Calculated properties

second intermediate in the aqueous cleavage of the Si-O bond of SiF3-OAl(OH)3⁻ (a cluster model of a silicate of Al) by H3PO4, 3 further explicit waters, etchant at 1 mol/L, associative path; at this point: adduct; ωB97M-V/SMD//B3LYP-D4; Wiberg bond index (WBI) for the Si-O bond to the departing group 0.59; q_IAO(central Si) 2.02 e; intrinsic atomic orbital (IAO) charge of the departing oxygen -0.88 e
third transition state in the aqueous cleavage of the Si-O bond of Si(OH)3-OB(OH)3⁻ (a cluster model of borosilicate glass) by HF with HCl, 3 further explicit waters, etchant at 1 mol/L, its parts already together, associative path; at this point: H transfer; ωB97M-V/SMD//B3LYP-D4; Wiberg bond index (WBI) for the Si-O bond to the departing group 0.61; q_IAO(central Si) 1.93 e; intrinsic atomic orbital (IAO) charge of the departing oxygen -0.81 e
the second transition state in the aqueous cleavage of the Si-O bond of SiF3-OAl(OH)2(H2O) (a cluster model of a silicate of Al) by OH⁻, 3 further explicit waters, etchant at 1 mol/L, associative path; at this point: 2 H transfers; ωB97M-V/SMD//B3LYP-D4; Wiberg bond index (WBI) for the Si-O bond to the departing group 0.78; q_IAO(central Si) 2.00 e; intrinsic atomic orbital (IAO) charge of the departing oxygen -1.08 e
first transition state in the aqueous cleavage of the Si-O bond of Si(OH)3-OH by HF2⁻, 2 further explicit waters, etchant at 1 mol/L, associative path; at this point: Si-F forms; ωB97M-V/SMD//B3LYP-D4; Wiberg bond index (WBI) for the Si-O bond to the departing group 0.73; q_IAO(central Si) 1.91 e; intrinsic atomic orbital (IAO) charge of the departing oxygen -0.92 e; bond order (Wiberg) of the nascent Si–F bond 0.23
third transition state in the aqueous cleavage of the Si-O bond of Si-OH at a corner of the cube Si8O12, whose other corners bear H (a cluster model of SiO2) by HF, 3 further explicit waters, etchant at 1 mol/L, associative path; at this point: Si-O breaks; ωB97M-V/SMD//B3LYP-D4; Wiberg bond index (WBI) for the Si-O bond to the departing group 0.24; q_IAO(central Si) 1.97 e; intrinsic atomic orbital (IAO) charge of the departing oxygen -0.74 e
first transition state in the aqueous cleavage of the Si-O bond of Si(NH2)3-OSiH3 (a cluster model of silicon oxynitride) by HO2⁻ (keeping its O-O bond), 3 further explicit waters, etchant at 1 mol/L, associative path; at this point: Si-O forms and H transfer; ωB97M-V/SMD//B3LYP-D4; Wiberg bond index (WBI) for the Si-O bond to the departing group 0.64; q_IAO(central Si) 1.75 e; intrinsic atomic orbital (IAO) charge of the departing oxygen -1.02 e; bond order (Wiberg) of the nascent Si–O bond 0.20
the intermediate in the aqueous cleavage of the Si-O bond of Si(OSiH3)F2-OSiH3 (a cluster model of SiO2) by OH⁻, 2 further explicit waters, etchant at 1 mol/L, associative path; at this point: adduct; ωB97M-V/SMD//B3LYP-D4; Wiberg bond index (WBI) for the Si-O bond to the departing group 0.64; q_IAO(central Si) 1.94 e; intrinsic atomic orbital (IAO) charge of the departing oxygen -1.01 e
second transition state in the aqueous cleavage of the Si-O bond of SiF3-OSi(CH3)3 (a cluster model of a silylated oxide or low-k film) by water, 3 further explicit waters, in pure water, associative path; at this point: H transfer; ωB97M-V/SMD//B3LYP-D4; Wiberg bond index (WBI) for the Si-O bond to the departing group 0.72; q_IAO(central Si) 2.01 e; intrinsic atomic orbital (IAO) charge of the departing oxygen -1.01 e
first intermediate in H₃PO₄-induced Si–O bond rupture in water for a Si(OSiH₃)(OH)₂–OSiH₃ cluster representing SiO₂, 4 further explicit waters, etchant at 1 mol/L, associative path; at this point: adduct; ωB97M-V/SMD//B3LYP-D4; Wiberg bond index (WBI) for the Si-O bond to the departing group 0.58; q_IAO(central Si) 1.87 e; intrinsic atomic orbital (IAO) charge of the departing oxygen -1.04 e
fourth transition state in the aqueous cleavage of the Si-O bond of Si(CH3)(OH)2-OSi(OH)3 (a cluster model of a low-k organosilicate) by HF2⁻ with NH4⁺, 3 further explicit waters, etchant at 1 mol/L, its parts already together, associative path; at this point: Si-O breaks; ωB97M-V/SMD//B3LYP-D4; Wiberg bond index (WBI) for the Si-O bond to the departing group 0.19; q_IAO(central Si) 1.86 e; intrinsic atomic orbital (IAO) charge of the departing oxygen -0.89 e
intermediate in the aqueous cleavage of the Si-O bond of Si(OH)3-OH by F⁻, no further explicit waters, etchant at 1 mol/L, associative path; at this point: adduct; ωB97M-V/SMD//B3LYP-D4; Wiberg bond index (WBI) for the Si-O bond to the departing group 0.68; q_IAO(central Si) 1.91 e; intrinsic atomic orbital (IAO) charge of the departing oxygen -0.94 e; Si-F Wiberg bond order (new bond) 0.44
first transition state for hydrolysis of the Si-O bond of the SiGe cluster model SiH(GeH₃)₂-OH in aqueous solution, 3 further explicit waters, in pure water, associative path; at this point: Si-O forms and 2 H transfers; ωB97M-V/SMD//B3LYP-D4; Wiberg bond index (WBI) for the Si-O bond to the departing group 0.66; q_IAO(central Si) 1.03 e; intrinsic atomic orbital (IAO) charge of the departing oxygen -0.87 e; bond order (Wiberg) of the nascent Si–O bond 0.52
the first transition state in the aqueous cleavage of the Si-O bond of Si(CH3)2-O in the ring Si(CH3)2O(SiH2O)3 (a cluster model of a low-k organosilicate) by OH⁻, 3 further explicit waters, etchant at 1 mol/L, associative path; at this point: Si-O forms; ωB97M-V/SMD//B3LYP-D4; Wiberg bond index (WBI) for the Si-O bond to the departing group 0.69; q_IAO(central Si) 1.67 e; intrinsic atomic orbital (IAO) charge of the departing oxygen -0.99 e; bond order (Wiberg) of the nascent Si–O bond 0.15
third transition state for neutral hydrolysis of the Si-O bond of SiF₃-OSiH₃, a cluster model of SiO₂, in pure water, 4 further explicit waters, in pure water, associative path; at this point: Si-O breaks and H transfer; ωB97M-V/SMD//B3LYP-D4; Wiberg bond index (WBI) for the Si-O bond to the departing group 0.14; q_IAO(central Si) 2.07 e; intrinsic atomic orbital (IAO) charge of the departing oxygen -0.89 e
fourth transition state in the aqueous cleavage of the Si-O bond of SiF3-OAl(OH)2(H2O) (a cluster model of a silicate of Al) by HF2⁻, 3 further explicit waters, etchant at 1 mol/L, associative path; at this point: Si-O breaks; ωB97M-V/SMD//B3LYP-D4; Wiberg bond index (WBI) for the Si-O bond to the departing group 0.05; q_IAO(central Si) 2.08 e; intrinsic atomic orbital (IAO) charge of the departing oxygen -0.97 e
third intermediate in the aqueous cleavage of the Si-O bond of Si(NH2)(OH)2-OSiH3 (a cluster model of silicon oxynitride) by OH⁻ with N(CH3)4⁺, 3 further explicit waters, etchant at 1 mol/L, its parts already together, associative path; at this point: adduct; ωB97M-V/SMD//B3LYP-D4; Wiberg bond index (WBI) for the Si-O bond to the departing group 0.55; q_IAO(central Si) 1.81 e; intrinsic atomic orbital (IAO) charge of the departing oxygen -1.04 e
third transition state in the aqueous cleavage of the Si-O bond of Si(OSiH3)(OH)2-OH (a cluster model of SiO2) by two HF, 3 further explicit waters, etchant at 1 mol/L, its parts already together, associative path; at this point: Si-O breaks and H transfer; ωB97M-V/SMD//B3LYP-D4; Wiberg bond index (WBI) for the Si-O bond to the departing group 0.21; q_IAO(central Si) 1.96 e; intrinsic atomic orbital (IAO) charge of the departing oxygen -0.75 e
the first intermediate in the aqueous cleavage of the Si-O bond of SiF3-OSi(OSiH3)3 (a cluster model of SiO2) by water (helped by H3PO4), 3 further explicit waters, etchant at 1 mol/L, associative path; at this point: adduct; ωB97M-V/SMD//B3LYP-D4; Wiberg bond index (WBI) for the Si-O bond to the departing group 0.69; q_IAO(central Si) 2.03 e; intrinsic atomic orbital (IAO) charge of the departing oxygen -1.02 e
Si(CH₃)(OH)₂-OSiH₃ cluster (model of a low-k organosilicate) at the intermediate of aqueous Si-O bond cleavage by the OH⁻ anion, 6 further explicit waters, etchant at 1 mol/L, associative path; at this point: adduct; ωB97M-V/SMD//B3LYP-D4; Wiberg bond index (WBI) for the Si-O bond to the departing group 0.47; q_IAO(central Si) 1.76 e; intrinsic atomic orbital (IAO) charge of the departing oxygen -1.02 e
the first transition state in the aqueous cleavage of the Si-O bond of Si(CH3)(OH)2-OSiH3 (a cluster model of a low-k organosilicate) by F⁻, 2 further explicit waters, etchant at 1 mol/L, associative path; at this point: Si-F forms; ωB97M-V/SMD//B3LYP-D4; Wiberg bond index (WBI) for the Si-O bond to the departing group 0.63; q_IAO(central Si) 1.81 e; intrinsic atomic orbital (IAO) charge of the departing oxygen -1.04 e; bond order (Wiberg) of the nascent Si–F bond 0.21
second TS in the aqueous Si-O bond-breaking reaction between H₃PO₄ and the SiF₃-OSiH₃ cluster model of SiO₂, 6 further explicit waters, etchant at 1 mol/L, associative path; at this point: Si-O forms; ωB97M-V/SMD//B3LYP-D4; Wiberg bond index (WBI) for the Si-O bond to the departing group 0.66; q_IAO(central Si) 2.00 e; intrinsic atomic orbital (IAO) charge of the departing oxygen -1.01 e
first transition state in the aqueous cleavage of the Si-O bond of SiF-O at a corner of the prism Si6O9, on the edge between its two triangles, whose other corners bear H (a cluster model of SiO2) by HF, 3 further explicit waters, etchant at 1 mol/L, associative path; at this point: Si-F forms and H transfer; ωB97M-V/SMD//B3LYP-D4; Wiberg bond index (WBI) for the Si-O bond to the departing group 0.71; q_IAO(central Si) 1.98 e; intrinsic atomic orbital (IAO) charge of the departing oxygen -1.00 e; bond order (Wiberg) of the nascent Si–F bond 0.18
the fourth transition state in the aqueous cleavage of the Si-O bond of Si(NH2)2(OH)-OSiH3 (a cluster model of silicon oxynitride) by two HF, 3 further explicit waters, etchant at 1 mol/L, its parts already together, associative path; at this point: H transfer; ωB97M-V/SMD//B3LYP-D4; Wiberg bond index (WBI) for the Si-O bond to the departing group 0.45; q_IAO(central Si) 1.83 e; intrinsic atomic orbital (IAO) charge of the departing oxygen -0.90 e
first transition state in the aqueous cleavage of the Si-O bond of Si(OH)3-OGe(OH)3 (a cluster model of SiGe's oxide) by water (helped by NH3), 3 further explicit waters, etchant at 1 mol/L, associative path; at this point: Si-O forms and H transfer; ωB97M-V/SMD//B3LYP-D4; Wiberg bond index (WBI) for the Si-O bond to the departing group 0.71; q_IAO(central Si) 1.88 e; intrinsic atomic orbital (IAO) charge of the departing oxygen -0.98 e; bond order (Wiberg) of the nascent Si–O bond 0.28